monoclinic ZrO2 in P21/c, C on O's site next to Si on Zr's site, charge -1, spin 1/2, on the O site with 4 Zr at a mean 2.21 Å, about C1 symmetry, nucleus: Zr with 6 O at 2.04 to 2.30 Å and 1 C at 2.38 Å, 2.38 Å from the atom with the most spin by HSE (remark: this charge is never the stable one) => atomic f spin population ρ_f (PAW sphere) 0.001 electrons